Calculated properties

DFT-r2SCAN run on Ce2HfSe5 (space group #62) finished: field gradient Vzz (Hf) = 11.3 ×10²¹ V/m², field gradient's asymmetry (Hf) = 0.98, quadrupole coupling size (Hf) = 922 MHz, highest NQR line (Hf) = 177 MHz